{"formula": "Tl2BaCd2Se4", "sg": "No. 12", "xc": "GGA-PBEsol", "average of the 14 shortest interatomic distances from the Tl site [angstrom]": 3.771}